{"compound": "N dangling bond (backed by two Si) with added H near the interface of SiO2 on Si3N4 (model 2)", "system": "1.6 Å from interface 2 on the amorphous Si₃N₄ side", "method": "r2SCAN meta-GGA", "remark": "one site in one model; shallow levels aren't counted; a lower structure may be missing", "q for E_VBM ≤ E_F ≤ E_CBM in a-Si₃N₄ [e]": 0.00}
{"compound": "β-Si3N4(10-10) with 4.5 NH2 and 4.5 NH per nm²", "system": "etch step (*N)3Si(NH2) + HCl(g) → (*N)2SiCl(NH2) + *NH (HCl breaking the Si-N back bond), 1.32 nm² cell", "method": "transition-state theory on RPBE//r2SCAN+rVV10", "remark": "r2SCAN+rVV10 missed its lab check on barriers; a higher saddle may lie on the way; the saddle covers only a later part of the step", "log10 of the reaction rate per free site in s⁻¹ from the gas phase at 1 Torr and 600 °C": -5.7}
{"compound": "O₂ on the (101̄5) face of ruthenium precovered by 1,3-cyclohexadiene at 1.2 per nm²", "system": "1.69 nm² cell, chd: 1,3-cyclohexadiene", "method": "optB88-vdW//rev-vdW-DF2", "remark": "the same calculation in rev-vdW-DF2 missed its lab check on clean surfaces; an adsorbed state may be short-lived; it may split as it lands", "surface binding energy of the adsorbate, E_b (negative if bound) [eV]": -2.71}
{"compound": "Si(100)-(2×1), with one Cl on each dimer atom", "system": "etch step (*Si)2(*SiCl)SiCl + Cl(g) → (*Si)(*SiCl)SiCl2 + *Si• (Cl• breaking the Si-Si back bond; biaxially strained by -2%), 1.14 nm² cell", "method": "rev-vdW-DF2//r2SCAN+rVV10", "remark": "r2SCAN+rVV10 missed its lab check on barriers; a barrierless path may exist; a lower path may exist; its electronic state is in doubt; semilocal DFT tends to lower or remove radicals' barriers; the saddle may be that of another motion", "reverse barrier from an intermediate [eV]": 1.35}
{"compound": "HfSiO4", "space_group": "I41/amd", "system": "Ni on Hf's site, charge -2, spin 1, about C2v symmetry, nucleus: O with 1 Si at 1.61 Å, 1 Hf at 2.06 Å and 1 Ni at 2.13 Å, 2.13 Å from the atom with the most spin, mean of 2 alike", "method": "PBEsol on HSE06 geometries", "isotropic hyperfine parameter a for ¹⁷O [MHz]": -18.3, "anisotropic part b of the ¹⁷O hyperfine interaction (A∥ = a_iso + 2b) [MHz]": -6.51, "¹⁷O C_Q [MHz]": -2.65, "local spin population from Voronoi analysis [electrons]": 0.069}
{"compound": "the reaction CCCH2O* + O* → CCCHO* + OH* on Ir(100)", "method": "r2SCAN+rVV10//rev-vdW-DF2", "remark": "the same calculation in rev-vdW-DF2 missed its lab check", "energy barrier measured from the isolated adsorbed reactants [eV]": 1.33}
{"compound": "HfF₄(100)", "system": "ligand transfer F* + CCl4 → Cl* + CFCl3, which hands Cl to a top Hf atom (originally bonded to 6 F), 1.52 nm² surface cell", "method": "HSE06-D3(BJ)//r2SCAN+rVV10", "remark": "r2SCAN+rVV10 missed its lab check on barriers; a more strongly bound state lies off this path", "largest cumulative energy rise from any state to a later one on the reaction and desorption pathway [eV]": 0.46}
{"compound": "layered Ruddlesden-Popper perovskite Ca₅Sn₄O₁₃", "system": "orthorhombic Cmc2_1, stress-free, axes of the undistorted Ruddlesden-Popper cell, a ≤ b", "method": "DFT-LDA", "remark": "this method missed its lab check", "a-axis lattice constant [angstrom]": 3.932, "lattice constant b [angstrom]": 3.932, "unit-cell dimension c [angstrom]": 34.997, "formula-unit volume [Å^3]": 270.41}
{"compound": "amorphous InGaZnO_x (In/Ga/Zn molar ratio 2/3/1)", "system": "In atom (bonded to 5 O; 3.21 Å from the defect) at interstitial H (charge -1; as a hydroxyl; nearest metals Ga at 2.3 Å, Ga at 2.3 Å, Ga at 2.7 Å, In at 2.8 Å and In at 2.9 Å)", "method": "LAK on r2SCAN geometries", "remark": "such values missed their lab check, which had only other elements; a learned potential made the glass; metals trap two of the electrons, and in HSE06 such forms are almost never as stable as charge +1", "indium-115 quadrupolar coupling C_Q [MHz]": 246}
{"compound": "a-InGaO (In:Ga = 1:2)", "system": "O atom (of a hydroxyl; neighbours Ga at 1.88 Å (which has 4 O), Ga at 1.91 Å (5 O); H at 0.984 Å; 0.98 Å from the defect) at interstitial H (charge +1; as a hydroxyl; nearest metals Ga at 2.6 Å, Ga at 2.6 Å, Ga at 2.7 Å, Ga at 3.1 Å and In at 3.3 Å)", "method": "r2SCAN meta-GGA", "remark": "not checked against measurements; a learned potential made the glass; includes a lasting rearrangement of the glass; without the cell's charged background, about 0.2 eV higher per unit of positive charge; with the core hole its sign may differ", "initial-state ΔBE(O 1s) vs. the O mean in the defect-free film [eV]": 0.79, "defect-induced initial-state shift in the O 1s binding energy of the same atom [eV]": 0.75}
{"compound": "aniline adsorbed on AlN(10-10), with one F on each top Al and one H on each top N", "system": "undissociated, 1.08 molecules/nm²", "method": "r2SCAN+rVV10", "remark": "not checked against measurements", "adsorption energy, negative when adsorption is favourable [eV]": -0.87}
{"compound": "AbbA CbbC-stacked GaSe-type In₂SeTe bilayer, upper layer Te-In-In-Se and lower layer Se-In-In-Te from the bottom", "system": "sites labeled bottom to top, uppercase for anions and lowercase for cations", "method": "optB86b-vdW", "remark": "not checked against measurements", "valence band edge referenced to the upper vacuum level [eV]": -5.633, "conduction band edge E_c relative to the vacuum level on the upper side [eV]": -4.830}
{"compound": "tetragonal SrTiO₃", "system": "nickel incorporated on the titanium sublattice (NiTi), charge -2, spin 1, about C4h symmetry, nucleus: Ni with 6 O at 2.04 Å, part of the defect and with the most spin", "method": "HSE06 hybrid DFT", "remark": "transition-metal guests' couplings missed their lab check; some of the distortion may be the host's own; the orbital term is left out, and may be large", "⁶¹Ni anisotropic hyperfine interaction constant b (A_∥ = a + 2b) [MHz]": -0.02}
{"compound": "gas-phase dissociative electron attachment e⁻ + Co(MeCp)(chd) → Co(chd)⁻ + MeCp", "system": "chd: 1,3-cyclohexadiene", "method": "r2SCAN-D4//ωB97X-D3(BJ)", "remark": "not checked against measurements; the double hybrid and the other functionals disagree; a ground state's spin is unsure", "reaction threshold energy from thermochemistry at 0 K [eV]": 3.98}
{"compound": "monoclinic Ga₂O₃", "system": "rhodium incorporated on the gallium sublattice (RhGa), charge +1, spin 1/2, on the Ga site with 6 O at a mean 2.00 Å, about Cs symmetry, nucleus: Ga with 4 O at 1.82 to 1.90 Å, 3.34 Å from the atom with the most spin", "method": "PBEsol on HSE06 geometries", "nuclear quadrupole coupling constant (NQCC) of gallium-69 [MHz]": 19.8, "local spin population from Voronoi analysis [electrons]": 0.004}
{"compound": "4H-SiC", "system": "complex formed by magnesium incorporated on the silicon sublattice and a fluorine interstitial (Mg_Si–Fᵢ), 4H polytype, charge 0, Cs symmetry, atom: the defect's F, with 1 C and 1 Mg as neighbours", "method": "r2SCAN meta-GGA", "angle at the fluorine atom between its bonds to C and Mg [deg]": 146}